With r²SCAN+rVV10, we obtain for a surface Mo atom (bonded to H and 10 Mo, and to B of the adsorbate; 0.1 Å above the adsorbate-free surface's top heavy atom; one of 2 alike) beside the adsorbed product of the step B2H6 → H* + B2H5* (B2H6 dissociates at its B-H bond) on clean Mo(110) (adsorbed at an areal density of 0.89/nm²) (remark: the product may have lower forms) an internuclear distance of the molybdenum-hydrogen bond of 1.92 angstrom, a minimum bond distance r_min(Mo–Mo) of 2.69 angstrom, a maximum bond distance r_max(Mo–Mo) of 3.16 angstrom and a bond length between surface Mo and adsorbate B of 2.29 angstrom.